DFT results

LaMoO5 in P-1 by r²SCAN+U -> bulk modulus B 67 GPa
rock salt BaO in Fm-3m by G0W0 from r²SCAN -> calculated difference between the direct and fundamental G0W0 band gaps without excitonic effects 0.00 eV
tetragonal IrPtZn2 in P4/mmm by r2SCAN -> E_f -0.42 eV atom⁻¹
rhombohedral TlDySe2 in R-3m by r²SCAN+rVV10 -> density ρ 7.68 g/cm^3, E_hull (compound itself excluded from the hull) -54 meV per atom; vs measured: density = 7.44 g/cm³ (α-NaFeO2 type, X-ray)
triclinic SrGeO3 in P-1 by r2SCAN -> elongation ratio of the Wulff shape 1.41, Wulff shape flatness 1.56, percentage area of the main crystallographic form in the equilibrium habit 39 %, average surface energy of the equilibrium crystal shape 0.67 J/m^2, energy of formation for a particle 5 nanometres in size -2.433 eV atom⁻¹, Wulff shape sphericity Ψ 0.85
trigonal Pd3In2 in P-3m1 by r2SCAN -> density ρ 9.66 g/cm^3, cohesive energy per atom 3.85 eV atom⁻¹, DOS(E_F) 0.40 per eV per atom
(010)-oriented orthorhombic HfCu6Ga4Al2 surface in Immm by r2SCAN -> E_ad (intact NH3, r2SCAN) -1.34 eV
(111)-oriented pyrochlore La2Hf2O7 surface in Fd-3m by r2SCAN -> surface energy 1.20 J/m^2